Computed values

Formula  Symmetry  Case  Theory  Substitution energy E_sub [eV]
SnSi₁₃  Imm2  substitutional Ga on the Si site (site 1 of 7), site fraction 1/26  DFT (PBEsol)  0.55
CaZrIr₄Si₄  P4/mmm  substitutional Ru on the Ir site, site fraction 1/12  r2SCAN meta-GGA  0.39